DFT results

r2SCAN+rVV10 run on bare (100) face of TiN, tricarbonyl(trimethylenemethane)ruthenium adsorbed on a full inhibitor layer of benzaldehyde (bound by benzaldehyde → benzaldehyde*; 2.2 per nm²), cell footprint 1.78 nm² finished: shortest distance from the molecule's O to the surface's Ti = 2.11 Å, shortest distance from the molecule's C to the surface's Ti = 2.18 Å, elevation of the precursor's Ru above the highest non-hydrogen atom of the undisturbed layer = -0.6 Å, net molecular charge in the adsorbed state (Bader partitioning) = -1.18 e